DFT results

1. ordered NiGe₀.₅Si₀.₅ (space group Pmc2₁): GGA-PBE (remark: doubtful) density of states within about 0.2 eV of the Fermi level 0.253 states/eV per atom
2. CoNiAl₂ intermetallic (space group P2₁), -3% [100] uniaxial strain: r²SCAN density of states within about 0.2 eV of the Fermi level 0.712 states/eV per atom, energy relative to the unstrained cell 8.460 meV/atom, uniaxial stress, positive in tension -7.692 GPa